First-principles data

CrFe4Rh in F-43m, neutral Fe vacancy, 24-atom cell, from the pure elements | DFT-r2SCAN (remark: doubtful) | ΔEf: 1.3 eV
monoclinic ordered Sn₀.₂₅Ge₀.₇₅Se₂ in #5 | MACE-MPA-0 (machine-learned potential) | volume per atom: 30 A^3/atom
ScFeAl5 in P4/mmm | PBEsol+DMFT | largest long-lived d-shell local moment in the paramagnetic state: 0.259 μB | maximum short-time (τ = 0) d-shell moment: 1.655 μB
tetragonal LaTa₂Ru₃ in #123 | PET-OMAD-S (machine-learned potential) (remark: without LO-TO splitting) | highest phonon wavenumber at q = 0 (without LO–TO splitting): 219 cm-1
BaSrCuGe, (112̄0) thin film, ca. 9 Å thick, in the ordered crystal's own setting, outermost Ba sites occupied by Li | DFT-HSE06 | electronic DOS in a window of about ±0.2 eV centered on the Fermi energy: 0.345 states/eV per atom | electron spin polarization in an energy window around EF: 4.52 % | maximum site-projected spin moment: 0.024 μB
IrAsTe in P21/c, (010) surface, 12.3 Å film | DFT (LDA) | ionization potential: 4.9 eV
trigonal CdHg₂ZnS₄(112̄0) slab in #156, 10.1 Å slab | HSEsol | electron affinity χ: 4.4 eV
YRhBi2 in C2/m | DFT-PBEsol | formation enthalpy: -0.6 eV atom⁻¹
NbMo4WCN5 in Pm | DFT-r2SCAN | volume per atom: 10 A^3/atom
tetragonal LaRu₂In₂B in #123, neutral missing ruthenium atom, supercell of 24 atoms | DFT-r2SCAN | maximum displacement of a host atom from its unrelaxed position: 0.343 Å
tetragonal TaMoN in #129, sodium-for-tantalum substitution, 1 out of 8 | r²SCAN+SOC | substitution energy: 1.7 eV
cubic Ni₃Ga₇ in #229 | HSE12s | electronic DOS in a window of about ±0.4 eV centered on the Fermi energy: 0.188 states/eV per atom
cubic ordered Sr₀.₅Ca₀.₅Ga₂ in #216, sodium-for-strontium substitution, doped with 25% sodium | DFT-r2SCAN | length of lattice vector a: 7.987 Å | ⟨dNN⟩ (dopant site, 16-fold coordination): 3.306 Å | ΔV_atom/V_atom: -1.410 %
CeSi2 in I41/amd | MACE-MPA-0 (machine-learned potential) | volume per atom: 20 A^3/atom
HfZrCS in R3m, (11-20) surface, 10.1 Å film | DFT-r2SCAN | electronic DOS in a window of about ±0.2 eV centered on the Fermi energy: 0.385 states/eV per atom
Fe2Pt9Ag in P4/mmm, neutral Ag vacancy, 48-atom cell | DFT-PBEsol (remark: doubtful) | M_tot per cell: 33.88 μB
hexagonal Sc₃PtGa₅ in #189, neutral gallium-on-scandium antisite defect, supercell of 27 atoms | DFT-PBEsol | electronic DOS in a window of about ±0.4 eV centered on the Fermi energy: 0.297 states/eV per atom
tetragonal Mn₂FeSi in #139, bismuth-for-silicon substitution, 1 out of 8 | SOGGA (remark: doubtful: it includes the strain energy of another functional's geometry) | substitution energy: 4.1 eV
monoclinic Mg₂ScCu₉ in #12, neutral missing copper atom (site 3 of 3), supercell of 36 atoms | DFT (LDA) | electronic DOS in a window of about ±0.4 eV centered on the Fermi energy: 0.459 states/eV per atom
tetragonal MgNiN(110) slab in #123, 13.2 Å slab | DFT-HSE06 | electronic DOS in a window of about ±0.2 eV centered on the Fermi energy: 0.170 states/eV per atom | electron spin polarization in an energy window around EF: -92.97 %
K3BP2 in C2/c, (110) surface, 6.2 Å film | DFT-HSE06 | avg. NN distance rNN: 2.435 Å | distance between the top and bottom atomic planes of the slab: 4.343 Å | minimum nearest-neighbour distance: 1.762 Å
monoclinic Cu₂ZrSSeTe(001) slab in #12, 7.0 Å slab | DFT-PBEsol (remark: doubtful: the gap is so narrow that the bands may be crossed or inverted) | theoretical energy gap: 0.1 eV
monoclinic PdSnSe₃ in #11, two-dimensional crystal, number of layers: 2 | HSE06+D3(BJ) | vacuum work function: 5.2 eV
rhombohedral Sb₂S₂Te in #166, two-dimensional crystal, number of layers: 2 | r²SCAN+D4 | ionization potential: 6.0 eV